| compound | space group | functional | remark | ΔEf [eV atom⁻¹] |
|---|---|---|---|---|
| SrCu3 | P63/mmc | HSE06 | doubtful: it includes the strain energy of another functional's geometry | -0.05 |